Calculated properties

## Si2N2O (space group Cmc21), O on N's site next to a vacancy of Si, charge -3
r²SCAN results
remark: such values missed their lab check
ΔEB(O 1s) w.r.t. perfect bulk (initial-state approx., 1 atom, 0.9 Å from defect center): -2.11 eV
ΔEB(O 1s) w.r.t. perfect bulk (initial-state approx., 1 atom, 2.0 Å from defect center): -1.87 eV
ΔEB(N 1s) w.r.t. perfect bulk (initial-state approx., 1 atom, 2.1 Å from defect center): -1.90 eV
ΔEB(O 1s) w.r.t. perfect bulk (initial-state approx., 1 atom, 2.2 Å from defect center): -1.85 eV
ΔEB(N 1s) w.r.t. perfect bulk (initial-state approx., 1 atom, 2.7 Å from defect center): -4.02 eV
ΔEB(N 1s) w.r.t. perfect bulk (initial-state approx., 1 atom, 3.0 Å from defect center): -3.87 eV

## ordered Hf0.5Zr0.5O2 (space group #7), H in an interstitial position, polar o-phase, (001) planes stacked Hf/Zr/Hf/Zr, q = +1
r²SCAN results
remark: such values missed their lab check
ΔEB(O 1s) w.r.t. perfect bulk (initial-state approx., 1 atom, 3.3 Å from defect center): 0.15 eV
ΔEB(O 1s) w.r.t. perfect bulk (initial-state approx., 1 atom, 3.7 Å from defect center): 0.23 eV
ΔEB(O 1s) w.r.t. perfect bulk (initial-state approx., 1 atom, 4.0 Å from defect center): 0.27 eV
initial-state ΔEB(O 1s), defective minus perfect crystal, for a single atom 4.2 Å from the defect centre (lower signed value of 2 site types there): 0.21 eV
initial-state O 1s core-level binding energy shift relative to the pristine crystal for an atom 4.2 Å from the defect center (higher value of 2 inequivalent site types at that distance): 0.29 eV
ΔEB(O 1s) w.r.t. perfect bulk (initial-state approx., 1 atom, 4.5 Å from defect center): 0.24 eV